Computed values

orthorhombic WNiSi$_4$ (F222) by LDA (remark: doubtful: it includes the strain energy of another functional's geometry) → formation enthalpy -0.1 eV per atom
GaBCO, two-dimensional (2D) nanosheet, on the lattice of AlBCO by r²SCAN (remark: doubtful) → CBM depth below vacuum 4.8 eV
nickelskutterudite (NiAs3) (Im-3) by SevenNet-l3i5 (machine-learned potential) → lowest optical phonon frequency at Γ (imaginary shown as negative) 73.30 cm-1
orthorhombic AlInSb$_2$ (Pmn2$_1$), +0.75% biaxial strain in the (100) plane by GGA-PBE → strain-induced change in total energy 1.080 meV per atom, avg. in-plane stress (+ = tension) 0.603 GPa
RuCo2NiSi8 (Cmmm) by LDA (VWN) → calculated E$_g$ 0.0 eV
rhombohedral PbGe$_2$Si$_5$ (R3m) by LAK (remark: doubtful: it includes the strain energy of another functional's geometry) → formation enthalpy 0.2 eV per atom
rhombohedral GaScO$_3$ (R32) by revPBE → lowest optical phonon frequency at Γ (imaginary shown as negative) 157.0 cm-1
rhombohedral GaB$_4$N$_5$ (R3m) by GGA-PBEsol → electron effective mass m* 0.48 m_e